First-principles data

The etch step (*N)2TiF2 + H2O(g) → (*N)TiF2(OH) + *NH (H2O breaking the Ti-N back bond; once the site has reacted with 1 HF; Ti in place of the reacting Si atom; the site also has a dative bond to *NH2) on β-Si<sub>3</sub>N<sub>4</sub>(0001) with NH<sub>2</sub> and NH coverages of 6.0 and 6.0 nm⁻² (cell area 1.50 nm²) was studied in r2SCAN+rVV10, where its highest occupied level of the slab relative to the vacuum level before reaction equals -4.66 eV, its LUMO level of the slab before the etch step (E<sub>vac</sub> = 0) equals -2.15 eV and its change in surface-normal dipole per cell at the TS vs. the pre-reaction surface (outward positive) equals 0.03 e Å.
Within r2SCAN+rVV10, the etch step (*O)2TiF2 + HF(g) + H2O(g) → (*O)TiF3 + *OH + H2O(g) (HF breaking the Ti-O back bond, with H2O as the proton's relay; once the site has reacted with 1 HF; Ti in place of the reacting Si atom; the site also has a dative bond to *OH) on OH-terminated SiO<sub>2</sub>(101) (α-cristobalite, single silanols, 4.9 OH nm⁻²) (cell area 1.63 nm²) is found to have a highest occupied level of the slab relative to the vacuum level before reaction of -8.30 eV, a LUMO level of the slab before the etch step (E<sub>vac</sub> = 0) of -3.75 eV, a position of the slab's highest occupied electronic level after the step and loss of any gaseous product (vacuum level set to zero) of -8.03 eV and a vacuum-referenced energy of the slab's lowest unoccupied state after reaction and desorption of any volatile product of -4.30 eV.
The etch step (*Si)3Si• + Cl2(g) → (*Si)3SiCl + Cl(g) (the dangling bond taking Cl from Cl2) on Si(111) surface with each topmost Si atom bonded to one H atom (cell area 1.15 nm²) was studied in r2SCAN+rVV10 (remark: its k-points omit Γ, so the gap may be too wide), where its highest occupied level of the slab relative to the vacuum level before reaction equals -5.06 eV and its LUMO level of the slab before the etch step (E<sub>vac</sub> = 0) equals -3.96 eV.